Calculated properties

C on O's site with added H near the interface of amorphous SiO2 on amorphous InGaZnO4, 2.5 Å into the amorphous InGaZnO4 from interface 2 by r2SCAN (remark: one site in one model; a metastable level in HSE06; the glass itself may hold the carrier; includes a wider rearrangement of the stack; its depth differs with its charge; the same calculation in HSE06 missed its lab check) => transition level above valence band of amorphous InGaZnO4 (0/-1) 0.78 eV
indium gallium zinc oxide (ZnInGaO₄) (R3m), chromium replacing indium, ordered structure, neutral charge state, 3 unpaired electrons, defect concentration 1×10²⁰ cm⁻³ by PBEsol (partly with r²SCAN force constants) + T-matrix and Boltzmann transport (remark: the same calculation in r2SCAN missed its lab check; leaves out scattering by the defect's spin or reorientation; the real, disordered material conducts heat much less well) => lattice thermal conductivity at 300 K (along c) 16.0 W/(m K)
perovskite SrTiO3 with 2 Ba for Sr and 2 Zr for Ti in 8 formula units, one quasi-random cell, stress-free, space group Cc, pseudocubic axes a ≤ b ≤ c by PBEsol on r²SCAN+rVV10 geometries (remark: not checked against measurements) => mean Born effective charge of O along a -3.02 e, mean Born effective charge of O along b -3.02 e, mean Born effective charge of O along c -2.85 e
O vacancy in amorphous In–Ga–O with a cation ratio In:Ga of 2:1, average over 8 sites, each O site surrounded by 2 In + 1 Ga by HSE06 (remark: a learned potential made the glass; not checked against measurements) => lowest single-hop barrier (charge +2, the vacancy moves) 0.53 eV
bare monoclinic ZrO2(-111), reacted SiMe3F (split into C3H9Si (on O) and F (on Zr)), coverage 0.75 per nm² by r²SCAN on r²SCAN+rVV10 geometries (remark: other products may be lower) => shift of the vacuum level by the adsorbate (relative to the adsorbate-free surface) -0.36 eV
amorphous In-Ga-Zn oxide (In:Ga:Zn = 2:3:1), O atom (bonded to 2 Ga and 1 Zn; 3.11 Å from the defect) at interstitial H (charge +1; as a hydroxyl; nearest metals Ga at 2.3 Å, Zn at 2.5 Å, In at 2.6 Å, Ga at 3.0 Å and In at 3.2 Å) by r2SCAN (remark: not checked against measurements; a learned potential made the glass; without the cell's charged background, about 0.2 eV higher per unit of positive charge; with the core hole its sign may differ) => initial-state O 1s binding-energy shift (relative to its element's mean in the defect-free film) 0.27 eV, initial-state O 1s binding-energy shift (relative to the same atom without the defect) -0.02 eV
Fe_3 cluster on the clean ZrN(100) surface, minimum-energy configuration found, non-reacted with the surface by RPBE (remark: the same calculation in r2SCAN+rVV10 missed its lab check; its magnetic state differs between methods) => binding energy per atom against isolated adatoms (positive if bound) 0.41 eV, energy to detach one atom as an isolated adatom 0.56 eV, energy per atom relative to the bulk metal 1.51 eV, binding energy per atom against free atoms (positive if bound) 2.76 eV
Si(100)-(2×1) surface with every surface dimer terminated by one F per atom, etch step (*Si)2(*SiF)GeF → the surface without it + GeF2(g) (GeF2 leaving, with its neighbour's F; Ge in place of the reacting Si atom), periodic surface cell, 1.18 nm² in area by HSE06-D3(BJ)//r²SCAN+rVV10 (remark: r2SCAN+rVV10 missed its lab check on barriers; for the first to leave a perfect terrace; the products lie above the transition state; the saddle covers only part of the step) => activation barrier 2.15 eV
the gas-phase dissociative electron attachment e⁻ + InMe2(NMe3) → InMe2⁻ + NMe3 by CCSD(T)//ωB97X-D3(BJ) (remark: not checked against measurements) => thermochemical threshold energy at 0 K -0.56 eV
bare Cu2O(111), O atom (in C13H17HfO; bonded to C and Hf) of reacted Hf(MeCp)2Me(OMe) (split into C13H17HfO (on O) and CH3 (on Cu)), coverage 0.81 per nm² by r²SCAN ΔSCF on r²SCAN+rVV10 geometries (remark: its lab check passed, but had no case like this; another termination may be more stable; the surface is metastable, as it has a lower form; includes a rearrangement of the slab; other products may be lower; less sure, as electrons probably drifted into a level that the hole pulls down) => core-level O 1s binding energy (from the vacuum level of the adsorbate-free surface, calibrated to one measured line) 536.38 eV, core-level O 1s binding-energy shift (relative to the substrate's own line) 0.65 eV, final-state (screening) part of the O 1s shift (relative to the substrate's own line) 1.24 eV
AlCl₃ adsorbate on the RhAl(110) slab with mixed Al–Rh termination and a pre-existing Cl adlayer of 5.9 atoms/nm², slab area 1.01 × 10⁻¹⁴ cm² per cell by rev-vdW-DF2 (remark: this method missed its lab check on clean surfaces; an adsorbed state may be short-lived; it may split as it lands) => change in adsorption energy from the clean surface (positive if weaker) 0.87 eV
bare GaAs(110), Cl atom (bonded to Ti; one of 2 alike) of intact adsorbed TiCl4, coverage 0.74 per nm² by r²SCAN on r²SCAN+rVV10 geometries => Bader charge of Cl (ground state) -0.53 e, Bader charge of Cl (with the core hole, counting its charge) 0.07 e, adsorbate's gain of Bader electrons with the core hole (which overstates the charge transfer) 0.38
the reaction CH2CHCH2* → CH2CHCH* + H* on Rh(100) by harmonic transition-state theory on RPBE//rev-vdW-DF2 => log10 of the forward rate constant in s⁻¹ (200 °C) 8.7, log10 of the forward rate constant in s⁻¹ (300 °C) 9.4, log10 of the forward rate constant in s⁻¹ (400 °C) 9.9, log10 of the backward rate constant in s⁻¹ (300 °C, per site at unit coverages) 8.8
MoOCl₄ on Si-terminated tetragonal MoSi₂(112) at an initial Si adatom coverage of 16.9 × 10¹⁴ cm⁻², slab area 1.24 × 10⁻¹⁴ cm² per cell by r²SCAN+rVV10//rev-vdW-DF2 (remark: the same calculation in rev-vdW-DF2 missed its lab check on clean surfaces; the surface itself rearranges; the layer rearranges into a lower form than its reference; it may split as it lands; the layer has a lower arrangement that the search missed) => change in adsorption energy from the clean surface (positive if weaker) -0.14 eV
gaseous CdF2, name: cadmium difluoride by binary-encounter-Bethe (BEB) theory on G0W0 levels//ωB97X-D3(BJ) (remark: this method missed its lab check) => peak total electron-impact ionization cross section 6.90 Å²
O-covered Ir(111) (0.25 ML, fcc sites, 2×2), S atom (bonded to O and 2 Cl, and to Ir of the surface) of intact adsorbed SOCl2, θ = 0.98 nm⁻² by r²SCAN on r²SCAN+rVV10 geometries (remark: at best metastable, as a reacted form is lower) => Bader charge of S (ground state) 1.59 e, Bader charge of S (with the core hole, counting its charge) 1.13 e, adsorbate's gain of Bader electrons with the core hole (which overstates the charge transfer) 1.04
reactant complex of the gas-phase reaction HfCl4 + Si(OH)3(Si(OH)3) → Hf(Si(OH)3)Cl3 + SiCl(OH)3, singlet; second reactant: a molecular model of an oxygen vacancy, which is an Si-Si bond; surface modeled: silica by ωB97X-D3(BJ) => entropy at 298 K and 1 bar relative to the separated reactants -192.6 J/(mol K), Hf-O distance (shorter additional bond between the two reactants) 2.29 Å, Hf-O Mayer bond order (shorter additional bond between the two reactants) 0.36, Hf-O distance (longer additional bond between the two reactants) 2.30 Å, Hf-O Mayer bond order (longer additional bond between the two reactants) 0.36, total Hirshfeld charge on the first reactant's atoms -0.31 e
Ni₂Al₃ (P-3m1), B bound to the Ni vacancy, B with 8 Al and 3 Ni neighbors, incl. vacancy formation, μ_B from B₂H₆ with H₂ released, μ_Ni from pure Ni by RPBE on rescaled r²SCAN geometries (remark: not checked against measurements) => solution energy (without zero-point energy) 2.66 eV, solution energy (with zero-point energy from r2SCAN) 2.28 eV
β-silicon nitride, complex of carbon replacing silicon and magnesium replacing silicon, charge -1, spin 1/2, about C1 symmetry, nucleus: Si with 4 N at 1.68 to 1.75 Å, 3.24 Å from the atom with the most spin by r²SCAN on HSE06 geometries (remark: the isotropic part lacks core polarization) => isotropic ²⁹Si hyperfine coupling a 11.9 MHz, axial ²⁹Si hyperfine coupling b (A∥ = a + 2b) -0.75 MHz
pristine NiAl(110), ordered monolayer of the thiol C8H18S (R-SH → RS* + ½ H2, R = octyl), 2-molecule cell, 3.46 molecules/nm² by rev-vdW-DF2 (remark: this kind of calculation missed its lab check; such changes were mostly too negative) => change in work function on coating -1.07 eV
GaAl3P4 (P-43m), Bi on Ga's site, an ordered alloy by r²SCAN with HSE06 band edges => zero phonon line (hole capture at charge 0) 1.18 eV, relaxation energy (hole capture at charge 0) 0.12 eV, emission width at 300 K (hole capture at charge 0) 0.19 eV
Si₂₂C₂₂O₃₃H₆₆ supercell representing low-k OSG (SiCOH) with one terminal methyl per Si, reaction Si-CH3 + H2S → Si-SH + CH4 of one molecule with one Si-CH3 bond, in the product state for a single 1.84 Å bond selected for its low transition-state energy, attacked Si coordinated by 3 O and 1 C, leaving C by 3 H and 1 Si at 111°, 111° and 112° to that bond by r²SCAN+rVV10 (remark: the glass is a bond-switching model) => Bader charge of the attacked Si 3.12 e, Bader charge of the molecule's S -0.69 e
ligand-exchange reaction IrCl(CO)₃ + Al(N(CH₃)₂)3 → Ir(N(CH₃)₂)(CO)₃ + Al(N(CH₃)₂)2Cl in the gas phase by PW6B95-D3(BJ)//ωB97X-D3(BJ) (remark: not checked against measurements) => reaction enthalpy at 298 K 13.1 kJ/mol
the gas-phase abstraction Ir(Me-amd)(CO)2 + O → Ir(CH3NC(CH3)NCH2)(CO)2 + OH, Me-amd: N,N'-dimethylacetamidinate by ωB97X-D3(BJ) => reaction entropy at 298 K and 1 bar 8.3 J/(mol K), zero-point contribution to the reaction enthalpy -9.8 kJ/mol